Calculations on the reaction Sc(Me-amd)3* → Sc(Me-amd)2* + Me-amd* on Al/Sc-terminated Al3Sc(111) precovered with 6.9 H per nm² (2.03 nm² cell, Me-amd: N,N'-dimethylacetamidinate) with r2SCAN+rVV10//rev-vdW-DF2 (remark: the same calculation in rev-vdW-DF2 missed its lab check on clean surfaces' barriers; the layer rearranges into a higher form than its reference, and a lower one may exist; the search may have missed a lower arrangement of the layer) yield a forward barrier Ea,fwd, referenced to the adsorbed reactant of 0.33 eV and an apparent activation energy relative to the gas-phase reactant of -1.66 eV. Calculations on an In vacancy with added 2 H (charge -1; 2.0 Å into the amorphous In3GaZn2O8 from the interface; nearest its centre are H at 1.2 Å, H at 1.3 Å and O at 1.9 Å) in a stack of amorphous Al2O3 on amorphous In3GaZn2O8 with PBEsol on HSE06 geometries (remark: atoms' shifts narrowly missed their lab check; one small model of the interface) yield an initial-state O 1s binding energy shift due to the defect, for a single atom 4.1 Å from the defect centre of -0.06 eV. Calculations on fluorine incorporated in place of oxygen in an amorphous oxide of In, Ga and Zn in the atomic ratio 2:1:3 (O site with initial bond lengths O–In = 2.10, 2.10, 2.26 Å and O–Zn = 2.17 Å) with HSE06 (relaxed in HSE06) (remark: a learned potential made the glass; not checked against measurements; one site in one model) yield a Fermi level, counted upwards from the conduction band minimum, at which the ion takes two electrons and parts into a neutral O vacancy and a distant ion (charge +1) of 1.07 eV. Calculations on bromine replacing oxygen (BrO) in bixbyite indium oxide (space group No. 206) (charge +2, spin 1/2, about C1 symmetry, nucleus: In with 6 O at 2.13 to 2.28 Å, 2.28 Å from the atom with the most spin) with DD-PBE0 on HSE06 geometries yield a quadrupolar coupling constant CQ of ¹¹⁵In of 178 MHz and a Voronoi spin population of the atom of -0.005 electrons.